Simulation summary

strontium trisulfide (SrS3) [P-421m, No. 113], (100) slab, 10.0-Å-thick slab by HSE06 -> calculated band gap 2.33 eV